With PBEsol0, we obtain for Cu2SnS2Te [Imm2] a theoretical min. direct gap of 1.618 eV.
Calculations on Cs4CdSc2Cl12 [R-3m] with B3LYP yield a theoretical min. direct gap of 5.321 eV.
Calculations on beta-acetonitrile (C2H3N) (at p = 2 GPa) with rVV10 yield a theoretical min. direct gap of 6.078 eV.
Calculations on perovskite BiInO3 [Pna2_1, orthorhombic] (+2.25% (100) biaxial strain) with mBJ yield a theoretical min. direct gap of 4.082 eV.
Calculations on Cd3S2Se4Zn3 [Pm, monoclinic] with DD-r2SCANH yield a theoretical min. direct gap of 1.965 eV.
Calculations on Sc2Se2Te [Immm, orthorhombic] (+0.5% (001) biaxial strain) with HSE06 yield a theoretical min. direct gap of 2.102 eV, a hole effective mass (harmonic mean over directions) of 0.253 m_e, a strain-induced change in total energy of 0.508 meV/atom and a direction-averaged in-plane stress σip (positive for tension) of 0.601 GPa.
Calculations on HfO8SiSn2 [Pmmn, orthorhombic] with HSE06 yield a theoretical min. direct gap of 3.717 eV and a median optical transition energy E_med of 11.49 eV.
Calculations on SSe6SnZn6 [R3m, rhombohedral] with TM yield a theoretical min. direct gap of 1.136 eV.
With r2SCAN+D3(BJ), we obtain for CSe2 [P4_2/mnm, tetragonal] a theoretical min. direct gap of 2.497 eV.
Calculations on Pt2S4Se2Sn [P3m1, trigonal] (+0.75% (0001) biaxial strain) with HSE06+D3 yield a theoretical min. direct gap of 1.649 eV, a strain-induced change in total energy of 1.389 meV/atom and a direction-averaged in-plane stress σip (positive for tension) of 1.429 GPa.
Calculations on SrGaBO4 [Pnma] with GW (G0W0@r2SCAN) yield a theoretical min. direct gap of 5.921 eV.
Calculations on N9Sb [R-3, rhombohedral] (at p = 1 GPa) with PBEsol+D3(BJ) yield a theoretical min. direct gap of 2.754 eV.
Calculations on B3Ga4N7 [R3m, rhombohedral] with LDA yield a theoretical min. direct gap of 2.930 eV.
With HSE06+D3, we obtain for C4H11NO2S [Pmn2_1, orthorhombic] (shear strain of +1.12% between the [100] and [001] directions) a theoretical min. direct gap of 8.098 eV, a hole effective mass (harmonic mean over directions) of 1.464 m_e, a strain-induced change in total energy of 0.055 meV/atom and a σ_shear of 0.175 GPa.
Calculations on thiourea phase I (CH4N2S) (at p = 2 GPa) with HSE06+D3 yield a theoretical min. direct gap of 4.420 eV.
Calculations on GaAlAs2 [P3m1] with GW (G0W0@r2SCAN) yield a theoretical min. direct gap of 1.809 eV.